First-principles data

LiYSn (space group F-43m) by PBE -> volume 23.7 Å3/atom